DFT results

1. conversion of Al(CH3CH(CH2)CH3)2 and TiCl4 into Al(CH3CH(CH2)CH3)2Cl and TiCl3 (all adsorbed) on the aluminum-terminated (110) face of Al3Ti: rev-vdW-DF2 (remark: this method missed its lab check; further bonds break past the saddle) E_a relative to separately adsorbed reactants 0.62 eV
2. underdense amorphous InGaZnO4 of density 5.24 g/cm³, O atom (bonded to 1 In and 2 Zn at 1.86 to 2.11 Å), undefected host, quenched structure no. 3: r2SCAN with semicore states (remark: such values missed their lab check; a learned potential made the glass) ¹⁷O QCC (C_Q) 3.59 MHz
3. monoclinic HfO2 [#14], Si_Hf center, uncharged defect, silicon relaxed away from the ideal site: DFT-PBEsol (remark: rough, as an atom is too loosely held to be harmonic) Si–O bond-stretching force constant (closest O atom among the neighbours of Si and of its original site) 17.3 eV/Å², Si–O stretching force constant for the 2nd nearest O atom among the neighbors of Si and of its initial site 14.7 eV/Å², longitudinal spring constant between silicon and its 3rd through 4th nearest oxygen atoms among the neighbors of its relaxed and initial positions 9.6 eV/Å², Si–O bond-stretching force constant (5th closest O atom among the neighbours of Si and of its original site) -4.0 eV/Å², Si–O bond-stretching force constant (6th closest O atom among the neighbours of Si and of its original site) -3.5 eV/Å², Si–O bond-stretching force constant (7th closest O atom among the neighbours of Si and of its original site) -1.4 eV/Å²
4. gaseous GaMeI, name: iodo(methyl)gallium: ωB97M-V//ωB97X-D3(BJ) (remark: not checked against measurements) VIE 7.72 eV, adiabatic ionization energy (AIE) 6.70 eV, AEA 2.13 eV
5. amorphous SiO2 with 4.1 F per nm², etch step (*O)SiF3 + HF(g) + HF(g) → *OH + HF(g) + SiF4(g) (HF breaking the last Si-O back bond, with a second HF as the proton's relay; once the site has reacted with 1 HF), at the Si that starts bonded to F at 1.56, F at 1.57, F at 1.57 and O at 1.61 Å, whose 1.61 Å bond breaks, 1.45 nm² cell: HSE06-D3(BJ)//r2SCAN+rVV10 (remark: one edge is a state of the slab's back; one patch of a glass that a learned potential made; one site of one small amorphous model; the surface is metastable, as it has a lower form) theoretical E_gap (thin slab, incl. surface states, before reaction) 7.62 eV, pre-reaction highest occupied energy level of the slab with respect to vacuum -9.85 eV, vacuum-aligned LUMO level of the starting slab -2.23 eV, theoretical thin-slab band gap including surface states at the transition state 7.57 eV, theoretical thin-slab band gap including surface states after the reaction step and removal of any gaseous product 7.54 eV, slab HOMO energy vs. vacuum after reaction, with any gas-phase product removed -9.31 eV
6. otherwise H-covered Si(110), band of the bend of SiH bonded to three Si (4 modes per cell) at the reacting site after the step Cl* + H* → HCl(g) (at two bonded surface atoms (Ge-Cl and Ge-H)), 1.3 nm² cell: DFT-PBEsol (remark: not checked against measurements; the product may have lower forms; rough, from few k-points) IR band intensity per simulation cell (sum over both field directions parallel to the surface) 1200 km/mol
7. CCHCHCHCCHC* → CCHCHCHC* + CHC* on Ir(111): optB88-vdW//rev-vdW-DF2 (remark: not checked against measurements) reaction energy for separately adsorbed reactants and products 0.27 eV
8. the gas-phase abstraction RhCl3 + H → RhCl2 + HCl: ωB97X-D3(BJ) (remark: a ground state's spin is unsure) activation entropy at 298 K and 1 bar (from separated reactants, quartet path) -83.2 J/(mol K), zero-point contribution to the activation enthalpy (from separated reactants, quartet path) 13.6 kJ/mol
9. HfZrO4 [#7], N_i center, polar orthorhombic phase, Hf and Zr in alternate (001) planes, charge -1, at a 3-fold site of O, C1 symmetry, local vibrational mode: the only one, mainly a stretch of O-N: RPBE at r2SCAN's lattice (remark: its lab check passed, but had no case like this) harmonic vibrational frequency 905 cm-1
10. clean tungsten (110) surface, dicarbonyl(methylcyclopentadienyl)(nitrosyl)molybdenum adsorbed on a full inhibitor layer of bis(dimethylamino)dimethylsilane (bound by SiMe2(NMe2)2 → SiC4H12N* + C2H6N*; 1.3 per nm²), less one molecule per cell,, A = 1.48 nm², P = 10 Pa: transition-state theory on optB88-vdW//r2SCAN+rVV10 (remark: not checked against measurements; with estimated vibrations) common logarithm of the fraction of sites occupied by the intact molecule at equilibrium at 250 °C, disregarding reactions 0.0
11. borosilicate glass (BSG) with 4 B atoms per 15 Si atoms (Si30B8O72 cell), reaction B-O + H2O → B-OH + H-O of one molecule with one B-O bond, single site picked for low TS energy, d(B–O) = 1.36 Å, attacked B coordination 3 O, leaving O coordination 1 B + 1 Si, ∠B–O–Si = 141°: PBE0-D3(BJ) on r2SCAN+rVV10 geometries (remark: the same calculation in r2SCAN+rVV10 missed its lab check on reaction energies; the glass is a bond-switching model) E(product) − E(empty glass) − E(free molecule) -0.49 eV
12. a-Ta2O5 (4.7 OH/nm²), reaction MoOCl4 → MoOCl3* + Cl* (with one of the surface's O pulled off it and onto the Mo), slab cell with a surface area of 1.27 nm²: rev-vdW-DF2//r2SCAN+rVV10 (remark: r2SCAN+rVV10 missed its lab check on barriers; a lower path may exist; one patch of a glass that a learned potential made; the slab has a lower form) apparent activation energy relative to the separated reactants -1.00 eV
13. cubic In2O3, C_O-Ge_In complex, charge +3, C1 symmetry, local vibrational mode: the 3rd highest of 4: RPBE at r2SCAN's lattice (remark: its lab check passed, but had no case like this) harmonic vibrational frequency 816 cm-1
14. NH2/NH-terminated β-Si3N4(0001) (6.0 NH2 nm⁻², 6.0 NH nm⁻²), reaction N-SiCl3* + H → N-SiCl2* + HCl (ligand's removal by a hydrogen atom; following N-H* + SiCl4 → N-SiCl3* + HCl; the grafted Si is bonded to one NH of the surface), lateral cell area of 1.50 nm²: transition-state theory on HSE06-D3(BJ)//r2SCAN+rVV10 (remark: not checked against measurements; a lower path may exist) log10 of the reaction rate per free site in s⁻¹ from the gas at 1 Torr and 100 °C -3.7, log10 of the reaction rate per free site in s⁻¹ from the gas at 1 Torr and 200 °C -1.7, log10 of the reaction rate per free site in s⁻¹ from the gas at 1 Torr and 300 °C -0.5, log10 of the reaction rate per free site in s⁻¹ from the gas at 1 Torr and 400 °C 0.4
15. gaseous YCl2(NCO), name: dichloro(isocyanato)yttrium: ωB97X-D3(BJ) vibrational zero-point energy 0.409 eV, lowest harmonic vibrational frequency 22 cm-1, highest harmonic vibrational frequency 2320 cm-1
16. gaseous Mg(OAc)2, name: bis(acetato)magnesium: ωB97M-V without VV10//ωB97X-D3(BJ) μ_tot 0.05 D
17. Mo [#229], unsupported 0.67-nm-thick nanosheet with (110) faces, made, 3 atomic layers thick, [1-1-1] transport direction, T = 300 K: RPBE on rescaled r2SCAN geometries (remark: not checked against measurements) ballistic conductance per unit width 13.7 G₀/nm, area-normalized ballistic conductance 1.57 ×10¹⁵ S/m², ballistic conductance per unit area normalised by its bulk value 1.29, conductivity normalised by its bulk value at the same constant τ 1.05
18. atomically smooth, adsorbate-free Si-terminated IrSi(100) with the MnP structure, termination with the outermost layer 0.76 Å above the (Si) layer beneath it, primitive surface unit cell: DFT-r2SCAN (remark: not checked against measurements) fraction of electron reflection that is interband 0.34
19. amorphous multicomponent oxide with In, Ga and Zn cations in a mole ratio of 2:1:2, Zn atom (bonded to 4 O; 3.92 Å from the defect) at interstitial H (charge -1; as H on metal; nearest metals In at 1.9 Å, In at 2.0 Å, Zn at 3.1 Å, Zn at 3.2 Å and In at 3.3 Å): LAK on r2SCAN geometries (remark: such values missed their lab check; a learned potential made the glass; the structure isn't a minimum in HSE06; usually not the lowest form at this charge) QCC C_Q for Zn-67 28.1 MHz
20. the aqueous conversion of [WO2(HPO4)(OH)2(H2O)]²⁻ (distorted octahedral, singlet, ligand bound by 1 phosphoryl O, protonated at phosphoryl O) to [WO3(H2PO4)(OH)]²⁻ (trigonal bipyramidal, singlet, ligand bound by 1 phosphoryl O, protonated at phosphoryl O ×2), balanced by liquid water; ligand, in any protonation state: phosphate: ωB97M-V/SMD//B3LYP-D4 with no outer waters (remark: not checked against measurements) ΔG° at 25 °C -0.8 kJ mol⁻¹
21. gas-phase dissociative ionization e⁻ + Ta(vinyl)F4 → TaF4 + C2H3⁺ + 2 e⁻: B2GP-PLYP-D3(BJ)//ωB97X-D3(BJ) (remark: not checked against measurements) 0 K thermochemical threshold energy 12.05 eV
22. gadolinium-doped Hf0.5Zr0.5O2 in the polar Pca2_1 phase, Gd on 6.25% of cation sites with compensating V_O on 1.56% of O sites, all stresses relaxed to zero, one SQS model Hf15Zr15Gd2O63, homogeneous (not domain-wall) switching with polar and spacer layers swapped: r2SCAN+rVV10 mean displacement of the anion sublattice relative to the cation sublattice 0.533 Å, effective charge of an anion over its travel -1.96 e
23. a single Rh adatom on Pt(111), unreacted with the surface: RPBE (remark: the same calculation in r2SCAN+rVV10 missed its lab check) adatom adsorption energy vs. free atom, sign chosen so that positive means bound 3.60 eV
24. orthorhombic Pca2_1 ZrO2 with Al and Si on 6.25% and 3.12% of the cation sites and compensating V_O on 1.56% of the O sites, fully relaxed (zero stress), one Zr29Al2SiO63 SQS realization, single ferroelectric domain, Voigt axes 1 ∥ long lattice vector and 3 ∥ P counted from fluorite: DFT (LDA) (remark: not checked against measurements; the polar phase is strongly distorted) C11 332 GPa, C22 391 GPa, C33 405 GPa, C23 144 GPa, C13 119 GPa, C12 138 GPa